3C-SiC:S (F-43m, 1.56% of Si sites, [S] = 7.6×10²⁰ cm⁻³) (non-SOC calculation, ordered array of charge-neutral dopants, undoped r2SCAN cell parameters, dopant point group -43m) was studied in r2SCAN (remark: the same calculation in HSE06 missed its lab check; another form is close in energy, and other methods may prefer it), where its calculated band gap change of the undoped host at the same electron concentration in a jellium background equals -0.013 eV, its electron optical mass in the jellium-doped pure host at equal carrier density equals 0.371 m₀ and its intraband plasma frequency of the pure host at equal electron doping with a homogeneous neutralizing background equals 2.37 eV.
cubic BN (F-43m) with S/(S+N) = 3.12% (2.7×10²¹ cm⁻³) (periodic dopants in the neutral charge state, lattice vectors of the r2SCAN-relaxed undoped host, spin-orbit effects omitted) was studied in TASK on r2SCAN geometries (remark: the same calculation in HSE06 missed its lab check), where its calculated band gap change of the undoped host at the same electron concentration in a jellium background equals -0.060 eV, its electron optical mass in the jellium-doped pure host at equal carrier density equals 0.418 m₀ and its intraband plasma frequency of the pure host at equal electron doping with a homogeneous neutralizing background equals 2.96 eV.
Al-doped ZnSe (F-43m, 6.25% of Zn sites substituted, 1.4×10²¹ cm⁻³) (periodic dopants in the neutral charge state, lattice vectors of the r2SCAN-relaxed undoped host, spin-orbit effects omitted) was studied in HSE06 on r2SCAN geometries (remark: this method missed its lab check), where its calculated band gap change of the undoped host at the same electron concentration in a jellium background equals -0.135 eV.
AlSb (F-43m) with Zn on 3.12% of the Al sites (5.4×10²⁰ cm⁻³) (periodic array of neutral dopants, at the undoped r2SCAN+rVV10 lattice, no spin-orbit coupling) was studied in LAK on r2SCAN geometries (remark: the same calculation in HSE06 missed its lab check), where its calculated carrier-induced bandgap shift at matched hole density (undoped host, uniform neutralising background) equals 0.014 eV, its hole effective mass from the plasma frequency (undoped host in jellium, same p) equals 0.422 m₀ and its unscreened plasma energy of the undoped host at the same hole concentration with a jellium background equals 1.32 eV.
InSb (F-43m) with Se on 6.25% of the Sb sites (9.0×10²⁰ cm⁻³) (periodic array of neutral dopants, at the undoped r2SCAN+rVV10 lattice, no spin-orbit coupling) was studied in LAK on r2SCAN geometries (remark: the same calculation in HSE06 missed its lab check), where its calculated band gap change of the undoped host at the same electron concentration in a jellium background equals -0.010 eV.
Zn-substituted BAs (F-43m, 1.56% Zn occupancy on the B site, 5.7×10²⁰ cm⁻³) (periodic dopants in the neutral charge state, lattice vectors of the r2SCAN-relaxed undoped host, spin-orbit effects omitted) was studied in HSE06 on r2SCAN geometries (remark: this method missed its lab check), where its calculated carrier-induced bandgap shift at matched hole density (undoped host, uniform neutralising background) equals -0.012 eV, its hole effective mass from the plasma frequency (undoped host in jellium, same p) equals 0.331 m₀ and its unscreened plasma energy of the undoped host at the same hole concentration with a jellium background equals 1.54 eV.
Within r2SCAN, GaP (F-43m) with Te on 6.25% of the P sites (1.5×10²¹ cm⁻³) (periodic array of neutral dopants, at the undoped r2SCAN lattice, no spin-orbit coupling) (remark: the same calculation in HSE06 missed its lab check) is found to have a calculated band gap change of the undoped host at the same electron concentration in a jellium background of -0.019 eV.
Within TASK on r2SCAN geometries, C-doped BAs (F-43m, 6.25% of As sites substituted, 2.3×10²¹ cm⁻³) (periodic dopants in the neutral charge state, lattice vectors of the r2SCAN-relaxed undoped host, spin-orbit effects omitted) (remark: the same calculation in HSE06 missed its lab check) is found to have a calculated carrier-induced bandgap shift at matched hole density (undoped host, uniform neutralising background) of 0.039 eV, a hole effective mass from the plasma frequency (undoped host in jellium, same p) of 0.343 m₀ and an unscreened plasma energy of the undoped host at the same hole concentration with a jellium background of 3.03 eV.
Within HSE06 on r2SCAN+rVV10 geometries, R3m γ-InSe with 3.12% Br_Se (Br concentration 5.3×10²⁰ cm⁻³) (layered bulk, periodic neutral impurities, site with 3 In neighbors in the layer's upper half (z), cell held at the host r2SCAN+rVV10 lattice, point group 3m at the dopant, SOC neglected) (remark: this method missed its lab check; another form is close in energy, and other methods may prefer it) is found to have a calculated band gap change of the undoped host at the same electron concentration in a jellium background of -0.030 eV.